Within HSE06 hybrid DFT, Cu_i in titanium-oxygen glass (33.3 at.% Ti and 66.7 at.% O) (remark: this method failed its lab check; a learned potential made the glass; the carrier often lies away from the defect) is found to have a standard deviation over sites of the transition level above valence band (+1/0) of 0.06 eV and a standard deviation over sites of the transition level above valence band (0/-1) of 0.04 eV.

Within HSE06 hybrid DFT, C_O in zirconium-oxygen glass (33.3 at.% Zr and 66.7 at.% O) (remark: this method failed its lab check; a learned potential made the glass) is found to have a standard deviation over sites of the transition level above valence band (+2/-2) of 0.18 eV.